Task: estimate the DFT (PBE) result for the (101̄0) surface plane of α-tantalum hemicarbide (slab thickness = 10.8 Å).
Answer: density of states within about 0.2 eV of the Fermi level 0.696 states/eV per atom